DFT results

Crystal & Space group & Case & Theory & Remark & Substitution energy [eV] \\
\hline
BiO6SbZn2 & R-3 & N on the O site (N_{O}), on 1 of 18 sublattice sites & r2SCAN+D3(BJ) & doubtful: it includes the strain energy of another functional's geometry & 4.42 \\
Al3CuSi2Y3 & P31m & Sn on the Al site (Sn_{Al}), on 1 of 9 sublattice sites & GGA-PBEsol & - & 0.23 \\
Al7Cu & P4/mmm & Ag on the Cu site (Ag_{Cu}), on 1 of 8 sublattice sites & HSE06 & - & 0.37 \\
AsBa2NZn & P21/m & In on the Zn site (In_{Zn}), on 1 of 8 sublattice sites & r²SCAN & - & 0.91 \\
inverse Heusler CoFe2Ge & - & Ru on the Ge site (Ru_{Ge}), on 1 of 8 sublattice sites & r2SCAN+rVV10 & doubtful: it includes the strain energy of another functional's geometry & 0.81 \\
C4NbTa2V & R-3m & Mo on the Nb site (Mo_{Nb}), on 1 of 4 sublattice sites & PET-OMat-S (machine-learned potential) & - & 1.24 \\
AcAlS3 & C2/m & Cl substituting for S (next to 2 Al), 1 in 18 & GGA-PBEsol & - & 0.93 \\
anti-CdI2-type dititanium oxide & - & W on the Ti site (W_{Ti}), on 1 of 18 sublattice sites & AM05 & doubtful: it includes the strain energy of another functional's geometry & 2.42 \\
CaO4Ru & I41/amd & Mg on the Ca site (Mg_{Ca}), on 1 of 6 sublattice sites & HSE06 & - & 2.39 \\
VZn7 & Fm-3m & Cr on the vanadium site (Cr_{V}), on 1 of 4 sublattice sites & GGA-PBEsol & doubtful & 0.25 \\
Cu3Sn & P63/mmc & Y substituting for Sn, 1 in 6 & r2SCAN+SOC & doubtful & -0.30 \\
AgAuMgZr & F-43m & Ta on the Zr site (Ta_{Zr}), on 1 of 8 sublattice sites & GGA-PBEsol & - & 1.64 \\
BaY2O4 (barium yttrium oxide) & Fd-3m & Rb on the Ba site (Rb_{Ba}), on 1 of 8 sublattice sites & r2SCAN+SOC & - & 4.95 \\
Hf3S3Se7Ta2 & P3m1 & I on the Se site (I_{Se}) (site 4 of 7), on 1 of 21 sublattice sites & LDA & doubtful: it includes the strain energy of another functional's geometry & 0.06 \\
TaW3S4Se4 & Cm & Sb substituting for Se (site 4 of 4), 1 in 8 & r2SCAN+D3(BJ)-ATM+SOC & doubtful: it includes the strain energy of another functional's geometry & 2.18 \\
MgZnSi2P4 & I-4 & Sn substituting for P, 1 in 16 & r2SCAN+D3(BJ) & - & 2.50 \\
Mo2NbW5 & I4/mmm & Ti on the Nb site (Ti_{Nb}), on 1 of 4 sublattice sites & optPBE-vdW & doubtful: it includes the strain energy of another functional's geometry & -0.33 \\
CoLa6Te2 & P31m & Y on the La site (Y_{La}) (13-fold site), on 1 of 18 sublattice sites & r²SCAN & doubtful: the cells may differ in a second way, such as a distortion that only some of them made, so their differences needn't come from the stated change & 0.35 \\
L12 TiPd3 & Pm-3m & Nb substituting for Ti, 1 in 8 & HSE06 & doubtful: it includes the strain energy of another functional's geometry & 1.54 \\
Cd5MgS2Se4 & R3 & P on the Se site (P_{Se}) (next to 3 Cd and 1 Mg), on 1 of 8 sublattice sites & PET-OMat-S (machine-learned potential) & - & 1.97 \\
Al3PdZr2 & R-3m & Y on the Zr site (Y_{Zr}), on 1 of 8 sublattice sites & HSE06 & - & 0.27 \\
ordered MgSe0.5Te0.5 & P4/mmm & As on the Te site (As_{Te}), on 1 of 8 sublattice sites & HSE06 & doubtful: it includes the strain energy of another functional's geometry & 1.69 \\
ordered Sc0.5Al0.5N & P3m1 & In on the Al site (In_{Al}) (site 1 of 2), on 1 of 8 sublattice sites & r²SCAN & - & 2.88 \\
MgMo2O5 & Cmcm & Cl on the O site (Cl_{O}) (next to 1 Mg and 3 Mo), on 1 of 30 sublattice sites & r2SCAN+D3(BJ)-ATM & doubtful: the cells may differ in a second way, such as a distortion that only some of them made, so their differences needn't come from the stated change & 1.66 \\
stannite-type Cu2GeTe4Zn & - & Mn on the Ge site (Mn_{Ge}), on 1 of 4 sublattice sites & PET-OMat-S (machine-learned potential) & - & 0.09 \\
HfZr3S4Se4 & P3 & Sb substituting for S (next to 1 Hf and 2 Zr), 1 in 12 & r2SCAN+D3(BJ) & - & 3.44 \\
fergusonite yttrium niobate & - & Bi on the Y site (Bi_{Y}), on 1 of 4 sublattice sites & r2SCAN+rVV10 & - & 7.16 \\
LiNb3O8 (lithium triniobate) & P21/m & Zn on the Li site (Zn_{Li}), on 1 of 4 sublattice sites & GGA-PBEsol & doubtful: it relaxed to a cell whose proportions differ from the given one's by over 8% & 2.34 \\
AgInSe2 & R-3m & Pb substituting for In, 1 in 7 & LAK & doubtful: it includes the strain energy of another functional's geometry & 0.76 \\
FeMg2Rh4Zr & P4/mmm & Sn on the Mg site (Sn_{Mg}) (site 1 of 2), on 1 of 8 sublattice sites & PET-OMat-S (machine-learned potential) & - & -0.16 \\
paraelectric barium monoaluminate & - & Sc on the Al site (Sc_{Al}), on 1 of 12 sublattice sites & LDA & doubtful: it includes the strain energy of another functional's geometry & -0.19 \\
Hf3ZrRh2 & P4mm & Ta substituting for Hf (next to 5 Hf, 4 Rh and 4 Zr), 1 in 12 & r²SCAN & - & 0.44 \\